Simulation summary

* a-Al<sub>2</sub>O<sub>3</sub>/a-In<sub>3</sub>GaZn<sub>2</sub>O<sub>8</sub> interface with a nearby oxygen vacancy, mixed Ga/In/Zn coordination (1/2/1), 3.9 Å inside a-In<sub>3</sub>GaZn<sub>2</sub>O<sub>8</sub> from interface 1: TASK (remark: one site in one model; shallow levels aren't counted; the defect moves or rebonds away from this site; a lower structure may be missing) stable charge state across the a-In<sub>3</sub>GaZn<sub>2</sub>O<sub>8</sub> band gap 2 e
* interstitial H near the interface of amorphous HfO2 on amorphous In3GaZn2O8, 3.0 Å into the amorphous In3GaZn2O8 from interface 1, bonded to 1 O at charge +1, bonded to 2 O at charge -1: TASK (remark: one site in one model; shallow levels aren't counted) stable charge state across the a-In<sub>3</sub>GaZn<sub>2</sub>O<sub>8</sub> band gap 1 e